DFT results

Task: estimate the DFT (PBEsol) result for ZrTiCu2 in Cm.
Answer: a 6.194 Å, b-axis length 8.188 Å and unit-cell parameter c 4.955 Å

Q: What does DFT (PBEsol) give for ordered Hf0.25Ti0.75O2 in Pm, monoclinic?
A: The a is 6.034 Å, the b-axis length is 3.790 Å and the unit-cell parameter c is 9.142 Å.

Task: estimate the DFT (PBE) result for a substitutional Zn impurity at the Fe site in VFe2Al in Immm, orthorhombic (under +2% of biaxial strain in the (110) plane, 12.5% Zn).
Answer: a 4.022 Å, b-axis length 4.125 Å, unit-cell parameter c 5.833 Å, ⟨d_NN⟩ (dopant site, 8-fold coordination) 2.544 Å and change in cell volume per atom 1.267 %

Q: What does DFT (PBEsol) give for a substitutional Ni impurity at the Co site in CaF2-type CoSi2 (1 in 8)?
A: The a is 5.317 Å, the ⟨d_NN⟩ (dopant site, 8-fold coordination) is 2.328 Å and the change in cell volume per atom is 0.249 %.

Q: What does DFT (PBEsol) give for a substitutional In impurity at the Si site in Cu2HgSiSe4 in I-4, tetragonal (1 in 4)?
A: The a is 5.638 Å, the unit-cell parameter c is 11.44 Å, the ⟨d_NN⟩ (dopant site, 4-fold coordination) is 2.580 Å and the change in cell volume per atom is 1.857 %.

Task: estimate the DFT (r2SCAN) result for antifluorite Na2Se in Fm-3m, cubic.
Answer: a 6.762 Å, calculated density 2.684 g/cm³, mean nearest-neighbour distance 2.928 Å and mean Na–neighbor distance (4 nearest neighbors) 2.928 Å
Measurements on Na2Se (Fm-3m) find a = 6.81 Å (fluorite, X-ray diffraction) and a density of 2.625 g/cm³ (C1).

Q: What does DFT (PBE) give for Hf3CN2 in I4/mmm, tetragonal?
A: The a is 3.227 Å and the unit-cell parameter c is 13.79 Å.

Q: What does DFT (PBE) give for a substitutional Ta impurity at the W site (site 2 of 3) in ordered W0.5Mo0.5Si2 in P2, monoclinic (1 in 6)?
A: The a is 4.631 Å, the b-axis length is 6.605 Å, the unit-cell parameter c is 8.037 Å, the ⟨d_NN⟩ (dopant site, 10-fold coordination) is 2.651 Å and the change in cell volume per atom is 0.604 %.

Task: estimate the DFT (PBE) result for a substitutional Ge impurity at the Al site (site 2 of 4) in Al7P3As4 in C2, monoclinic (1 in 14).
Answer: a 12.65 Å, b-axis length 5.646 Å, unit-cell parameter c 8.920 Å, ⟨d_NN⟩ (dopant site, 4-fold coordination) 2.516 Å and change in cell volume per atom 0.743 %

Q: What does DFT (r2SCAN) give for HfSi4C5 in I-4, tetragonal?
A: The a is 7.076 Å and the unit-cell parameter c is 4.524 Å.

Task: estimate the PBE+D3(BJ) result for TaS2 in R-3m, rhombohedral.
Answer: a 3.328 Å, unit-cell parameter c 35.19 Å, calculated density 7.235 g/cm³, mean nearest-neighbour distance 2.466 Å and mean interlayer d-spacing 5.864 Å
In the lab, it shows a = 3.32 Å (γ, C19 type, X-ray diffraction). In the lab, TaS2 (hexagonal, P63/mmc) shows a density of 6.86 g/cm³.

Q: What does r2SCAN+D3(BJ) give for a substitutional As impurity at the S site (site 3 of 4) in Mo3ReS8 in Pmm2, orthorhombic (3.12% As)?
A: The a is 3.172 Å, the b-axis length is 12.33 Å, the unit-cell parameter c is 5.495 Å, the ⟨d_NN⟩ (dopant site, 3-fold coordination) is 2.533 Å and the change in cell volume per atom is 0.556 %.

Task: estimate the DFT (PBEsol) result for Cd2SSe in R3m.
Answer: a 4.203 Å and unit-cell parameter c 20.63 Å

Task: estimate the rev-vdW-DF2 result for a substitutional Cr impurity at the Pt site (next to 2 S and 4 Se) in ordered PtS0.5Se1.5 in Pm, monoclinic (1 in 8).
Answer: a 5.013 Å, b-axis length 3.713 Å, unit-cell parameter c 6.426 Å, ⟨d_NN⟩ (dopant site, 6-fold coordination) 2.475 Å and change in cell volume per atom -0.230 %

Task: estimate the DFT (PBE) result for NaCl-type MgSe.
Answer: a 5.504 Å, calculated density 4.114 g/cm³, mean nearest-neighbour distance 2.752 Å and mean Se–neighbor distance (6 nearest neighbors) 2.752 Å
In the lab, it shows a = 5.451 Å (NaCl type) and a density of 4.21 g/cm³ (rock salt).

Q: What does DFT (PBE) give for Ta substituting for Ti in FeB-type TiSi in Pnma (6.25% Ta)?
A: The a is 6.530 Å, the b-axis length is 3.649 Å, the unit-cell parameter c is 5.013 Å, the ⟨d_NN⟩ (dopant site, 7-fold coordination) is 2.653 Å and the change in cell volume per atom is 0.135 %.

Q: What does DFT (PBEsol) give for HfSn3Se8 in R-3m, rhombohedral?
A: The a is 7.659 Å and the unit-cell parameter c is 18.48 Å.

Q: What does DFT (PBEsol) give for a substitutional Sn impurity at the In site in HgIn in R-3m, rhombohedral (under +2.4% of biaxial strain in the (0001) plane, 1 in 16)?
A: The a is 3.683 Å, the unit-cell parameter c is 12.81 Å, the ⟨d_NN⟩ (dopant site, 6-fold coordination) is 3.022 Å and the change in cell volume per atom is -0.301 %.

Q: What does PBE+D3(BJ) give for PbSnO2 in P4/nmm, tetragonal?
A: The a is 3.926 Å, the unit-cell parameter c is 9.839 Å, the calculated density is 7.838 g/cm³, the mean nearest-neighbour distance is 2.278 Å and the mean interlayer d-spacing is 4.919 Å.

Q: What does DFT (PBEsol) give for Sc substituting for Ti in HfTiGe2Si2 in F222 (16.7% Sc)?
A: The a is 5.002 Å, the b-axis length is 8.560 Å, the unit-cell parameter c is 8.882 Å, the ⟨d_NN⟩ (dopant site, 10-fold coordination) is 2.823 Å and the change in cell volume per atom is 1.027 %.

Task: estimate the PBE+D3(BJ) result for ordered MoS1.5Se0.5 in P2_1/m, monoclinic.
Answer: a 5.502 Å, b-axis length 3.179 Å, unit-cell parameter c 12.28 Å, calculated density 5.673 g/cm³, mean nearest-neighbour distance 2.419 Å and cell angle beta (conventional cell) 90.43 deg

Task: estimate the PBE+D3(BJ) result for Cl substituting for Br (next to 6 Sb) in Sb4As3Br3 in P-1 (1 in 9).
Answer: a 4.032 Å, b-axis length 7.267 Å, unit-cell parameter c 9.674 Å, ⟨d_NN⟩ (dopant site, 6-fold coordination) 3.159 Å and change in cell volume per atom -0.495 %

Task: estimate the DFT (PBE) result for a substitutional Se atom in S in P3_221, trigonal (1 in 27) (remark: doubtful).
Answer: a 5.087 Å and change in cell volume per atom 0.752 %

Task: estimate the DFT (PBE) result for a substitutional Cl impurity at the Te site (site 5 of 5) in ordered Mg0.4Cd0.6Te in P1, triclinic (1 in 15).
Answer: a 4.668 Å, b-axis length 4.669 Å, unit-cell parameter c 19.09 Å, ⟨d_NN⟩ (dopant site, 4-fold coordination) 2.876 Å and change in cell volume per atom 0.421 %

Task: estimate the DFT (PBEsol) result for IrCuAl4 in I422, tetragonal.
Answer: a 6.027 Å, unit-cell parameter c 4.957 Å, calculated density 6.708 g/cm³, mean nearest-neighbour distance 2.545 Å and closest atom–atom distance 2.479 Å

Task: estimate the DFT (PBEsol) result for CoCu2 in I4/mmm.
Answer: a 2.452 Å, unit-cell parameter c 11.00 Å, calculated density 9.339 g/cm³, mean nearest-neighbour distance 2.452 Å and closest atom–atom distance 2.452 Å

Q: What does DFT (PBE) give for ordered Sc0.875In0.125N in Cmmm, orthorhombic?
A: The a is 6.399 Å, the b-axis length is 18.18 Å and the unit-cell parameter c is 3.210 Å.

Q: What does PBE+D3(BJ) give for CdI2-type HfS2?
A: The a is 3.598 Å, the unit-cell parameter c is 5.756 Å, the calculated density is 6.243 g/cm³, the mean nearest-neighbour distance is 2.536 Å and the mean interlayer d-spacing is 5.755 Å.
Measurements on it find a = 3.635 Å (CdI2 type) and a density of 6.18 g/cm³ (pycnometry).

Task: estimate the r2SCAN+D3(BJ) result for GaS in P-6m2.
Answer: a 3.576 Å, unit-cell parameter c 15.49 Å, calculated density 3.943 g/cm³, mean nearest-neighbour distance 2.325 Å and mean interlayer d-spacing 7.744 Å
In experiments on GaS (P63/mmc), the density is 3.86 g/cm³ (298 K).

Task: estimate the DFT (PBE) result for a substitutional Cr impurity at the W site in WGeSi in I4mm, tetragonal (1 in 9).
Answer: a 3.275 Å, unit-cell parameter c 8.055 Å, ⟨d_NN⟩ (dopant site, 10-fold coordination) 2.647 Å and change in cell volume per atom -0.995 %

Task: estimate the DFT (PBEsol) result for ordered Ga0.5Al0.5P0.375As0.625 in Pm, monoclinic.
Answer: a 6.823 Å, b-axis length 3.941 Å and unit-cell parameter c 12.96 Å

Q: What does DFT (LDA) give for a substitutional Bi impurity at the Si site in WSiC2 in P6_3mc, hexagonal (12.5% Bi)?
A: The a is 3.098 Å, the unit-cell parameter c is 11.28 Å, the ⟨d_NN⟩ (dopant site, 4-fold coordination) is 2.252 Å and the change in cell volume per atom is 3.529 %.